First-principles data

Q: What does r²SCAN give for LaRhAl3 (space group I4mm)?
A: The reflectivity at 450 nm is 49 %, the reflectivity at 550 nm is 53 %, the reflectivity at 633 nm is 57 % and the reflectivity at 650 nm is 59 %.

Task: estimate the r²SCAN result for V4CoRh4 (space group I4/mmm).
Answer: reflectivity at 450 nm 69 %, reflectivity at 550 nm 65 %, reflectivity at 633 nm 66 % and reflectivity at 650 nm 66 %

Task: estimate the r2SCAN+rVV10 result for Sn3Te2S (space group Immm).
Answer: reflectivity at 450 nm 68 %, reflectivity at 550 nm 69 %, reflectivity at 633 nm 68 % and reflectivity at 650 nm 67 %

Q: What does r²SCAN give for Nb12P7 (space group P-6)?
A: The reflectivity at 450 nm is 57 %, the reflectivity at 550 nm is 57 %, the reflectivity at 633 nm is 60 % and the reflectivity at 650 nm is 61 %.